DFT results

| crystal | system | method | remark | result |
|---|---|---|---|---|
| clean amorphous Al2O3 surface | etch step CF4(g) → CF3 (on 1 Al and 1 O) + F (on 1 Al) (CF4 breaking its C-F bond), A_cell = 1.11 nm² | HSE06-D3(BJ)//r²SCAN+rVV10 | not checked against measurements; one patch of a glass that a learned potential made | reactant adsorption energy (negative if bound) -0.21 eV; reaction energy ΔEr (product relative to isolated reactants) -2.32 eV |
| chlorine-covered germanium (001) 2×1 surface | reaction H(g) + Cl* → HCl(g) (abstraction by a radical) at a surface Sn atom next to Ge, in-plane supercell area 2.56 nm² | RPBE//r²SCAN+rVV10 | not checked against measurements | adsorption energy before reaction (negative if bound) 0.07 eV; net reaction energy including product desorption, from separated reactants to separated products -1.47 eV; reaction energy from separated reactants to adsorbed products, before desorption -1.43 eV; energy of desorption of the gaseous product -0.03 eV |
| bare α-MoO3(010) | ligand transfer O* + TaF5 → O-TaF4* + F*, which hands F to a top Mo atom (originally bonded to 6 O), 1.29 nm² cell | RPBE//r²SCAN+rVV10 | not checked against measurements; the slab may be too thin | adsorption energy before reaction (negative if bound) 0.21 eV; best-site reaction energy, ΔEr, with the separated reactants as the zero of energy 0.85 eV |
| (2×1) reconstruction of clean Si(001) | reaction AlCl3(g) → AlCl2* + Cl* (dissociative adsorption; the two halves go to the two atoms of one dimer) at whichever two nearby dimer atoms give the lowest path (bare Si and bare Si), A_cell = 2.36 nm² | r²SCAN+rVV10 | not checked against measurements | reactant adsorption energy (negative if bound) -2.17 eV; ΔE_rxn (separated reactants → product) -1.96 eV; ΔEr (separated reactants → product) at the best site found -2.30 eV |
| H-covered Ge(100)-(2×1) at 1 ML (one H per dimer atom) | reaction Ge-H* + Ti(OiPr)4 → Ge-OiPr* + TiH(OiPr)3 (ligand's swap with surface hydrogen), in-plane supercell area 1.28 nm² | r²SCAN+rVV10 | not checked against measurements | adsorption energy before reaction (negative if bound) -0.78 eV; net reaction energy including product desorption, from separated reactants to separated products 1.35 eV; overall reaction energy at the best site found, separated reactants to separated products 1.24 eV; reaction energy from separated reactants to adsorbed products, before desorption 0.39 eV; energy of desorption of the gaseous product 0.96 eV |
| amorphous SiO2 surface bearing 4.1 OH per square nanometre | etch step (*O)2Si(OH)2 + HF(g) → (*O)SiF(OH)2 + *OH (HF breaking the Si-O back bond), starting geometry around one Si atom: Si-O bonds of 1.60, 1.63, 1.64 and 1.64 Å, in a cell of 1.45 nm² | r²SCAN+rVV10 | not checked against measurements; one patch of a glass that a learned potential made; one site of one small amorphous model; the surface is metastable, as it has a lower form | adsorption energy before reaction (negative if bound) -0.78 eV; ΔE from the separated reactants to the product -0.58 eV; best-site reaction energy, ΔEr, with the separated reactants as the zero of energy -0.83 eV |
| fluorinated wz-ZnO(0001), 5.6 bridging F/nm² | etch step *ZnF + HF(g) → *ZnF-F + H (on 1 O), where F is shared with Zn and Zn (HF splitting its H-F bond), site Zn initially bonded to O (1.93 Å), O (1.93 Å), O (1.94 Å) and F (2.07 Å), 1.08 nm² cell | r²SCAN+rVV10 | not checked against measurements; the polar slab has an unscreened field | reactant adsorption energy (negative if bound) -1.02 eV; reaction energy ΔEr (product relative to isolated reactants) -0.38 eV |
| clean (11-20) AlN | reaction GaCl3(g) → GaCl2* + Cl* (dissociative adsorption; GaCl2 goes to the Al atom and Cl to the N atom) at two bonded surface atoms (bare Al and bare N), A_cell = 1.07 nm² | HSE06-D3(BJ)//r²SCAN+rVV10 | not checked against measurements | reactant adsorption energy (negative if bound) -3.77 eV |
| (2×1)-reconstructed Si0.5Ge0.5(100) surface with each dimer atom terminated by one chlorine atom | etch step (*Ge)GeCl3 + HCl(g) → *GeH + GeCl4(g) (HCl breaking the last Ge-Ge back bond; once the site has reacted with 2 Cl2), Ge center with initial d(Ge–Cl) = 2.17, 2.17, 2.18 Å and d(Ge–Ge) = 2.57 Å, breaking the 2.57 Å bond, cell area 1.22 nm² | RPBE//r²SCAN+rVV10 | not checked against measurements; includes the strain of a crowded layer; one random arrangement of the alloy | reactant adsorption energy (negative if bound) 0.06 eV |
| ScF3(100) surface at a six-coordinate site | ligand transfer F* + Hacac → acac* + HF, which hands acac to a top Sc atom (originally bonded to 6 F), 1.62 nm² slab cell | ωB97M-V//r²SCAN+rVV10 | not checked against measurements | adsorption energy before reaction (negative if bound) -1.94 eV; reaction energy ΔE = E(separated products) − E(separated reactants) -0.98 eV; reaction energy from the separated reactants to the adsorbed products, before desorption -1.30 eV; ΔE_des of the gaseous product 0.32 eV |
| bare MgO(100) | ligand transfer O* + BBr3 → O-BBr2* + Br*, which hands Br to a top Mg atom (originally bonded to 5 O), 1.41 nm² cell | HSE06-D3(BJ)//r²SCAN+rVV10 | not checked against measurements | adsorption energy before reaction (negative if bound) -2.80 eV |
| α-AlF3(01-12) plus one AlF3 unit | ligand transfer F* + B(CH3)3 → CH3* + BF(CH3)2, which hands CH3 to the added Al atom (originally bonded to 5 F), 1.92 nm² slab cell | RPBE//r²SCAN+rVV10 | not checked against measurements | adsorption energy before reaction (negative if bound) 0.27 eV; reaction energy from the separated reactants to the adsorbed products, before desorption 0.39 eV; ΔE_rxn (separated reactants → separated products, lowest-energy surface configuration found) 0.14 eV |
| bare rutile SnO2(110) slab | etch step PF3(g) → F (on 1 Sn) + PF2 (on 1 O and 1 Sn) (PF3 breaking its P-F bond), A_cell = 1.29 nm² | rev-vdW-DF2//r²SCAN+rVV10 | not checked against measurements; sensitive to the slab's thickness | reactant adsorption energy (negative if bound) -0.63 eV; reaction energy ΔEr (product relative to isolated reactants) -1.68 eV |
| bare Al(111) | reaction Ti(NMe2)4 → Ti(NMe2)3* + NMe2* (dissociative adsorption), 1.10 nm² cell | r²SCAN+rVV10 | not checked against measurements | adsorption energy before reaction (negative if bound) -1.31 eV; ΔE_rxn from the separated reactants to the product -1.03 eV |
| otherwise H-covered 3C-SiC(001)-2×1 | reaction SiHCl3(g) → SiCl3* + H* (dissociative adsorption) at the two atoms of one dimer (bare Si and bare Si), 1.52 nm² cell | RPBE//r²SCAN+rVV10 | not checked against measurements | adsorption energy before reaction (negative if bound) 0.29 eV; ΔE_rxn from the separated reactants to the product -1.75 eV |
| Ga2O3(010) (β phase) with a hydroxylated surface of 5.8 terminal and 5.8 bridging OH per square nanometre | etch step *Ga + *OH + HI(g) → *Ga-I + H2O(g) (HI turning OH into H2O), A_cell = 1.37 nm² | rev-vdW-DF2//r²SCAN+rVV10 | not checked against measurements | reactant adsorption energy (negative if bound) -0.36 eV; reaction energy ΔEr (free reactants → free products) -0.07 eV; energy of the separated products relative to the separated reactants for the best site found -0.67 eV; reaction energy from separated reactants to adsorbed products -1.30 eV |
| β-Si3N4(0001) surface with 6.0 NH2/nm² and 6.0 NH/nm² | reaction N-AlEt2* + N2H4 → N-AlEt(NHNH2)* + C2H6 (co-reactant's ligand exchange; following N-H* + AlEt3 → N-AlEt2* + C2H6; the grafted Al is bonded to one N and two NH2 of the surface), A_cell = 1.50 nm² | RPBE//r²SCAN+rVV10 | not checked against measurements | reactant adsorption energy (negative if bound) -0.05 eV; reaction energy after byproduct desorption, relative to the separated reactants -0.98 eV; reaction energy ΔE at the best site sampled, with reactants and products at infinite separation -1.47 eV; reaction energy from isolated reactants to adsorbed products (before desorption) -0.83 eV; volatile by-product desorption energy -0.15 eV |
| clean InN(000-1)-2×2 with In adatoms | reaction H2(g) → H* + H* (dissociative adsorption; H goes to the N rest atom and H to the In adatom) at an adatom and the nearest rest atom (bare In and bare N), 1.30 nm² cell | HSE06-D3(BJ)//r²SCAN+rVV10 | not checked against measurements | adsorption energy before reaction (negative if bound) -0.14 eV; ΔE_rxn from the separated reactants to the product -2.98 eV |
| clean InAs(001) beta2(2x4) | reaction Zn(C2H5)2(g) → ZnC2H5* + C2H5* (dissociative adsorption) at the two atoms of one dimer (bare As and bare As), for a top dimer in a 2.96 nm² periodic cell | HSE06-D3(BJ)//r²SCAN+rVV10 | not checked against measurements | adsorption energy before reaction (negative if bound) -0.85 eV; ΔE_rxn from the separated reactants to the product -1.71 eV |
| bare RuO2(110) | etch step CHF3(g) → CHF2 (on 1 O and 1 Ru) + F (on 1 Ru) (CHF3 breaking its C-F bond), 1.18 nm² cell | r²SCAN+rVV10 | not checked against measurements; r2SCAN+rVV10's magnetism here may be an artefact | adsorption energy before reaction (negative if bound) -0.80 eV; ΔE from the separated reactants to the product -2.09 eV |